Simulation summary

With PBEsol with a finer k-mesh on r²SCAN+rVV10 geometries, we obtain for a shorted capacitor of polar (Pca21) Hf0.5Zr0.5O2 (111) between Ru(0001) electrodes (6 cation planes thick, ordered alloy, hcp Ru strained to fit the film, abrupt single-domain model, polarization counted from cubic fluorite, with 1/2 H added for each outermost cation at its top interface, polarized away from the top interface) (remark: the same calculation in HSE06 missed its lab check) a Φ_n (P pointing away from the interface) of 1.60 eV, an n-type Schottky barrier with polarisation pointing towards the interface of 1.73 eV, a hole Schottky barrier height with polarization pointing away from the interface of 2.41 eV and a hole injection barrier at the electrode to which the polarization points of 2.27 eV.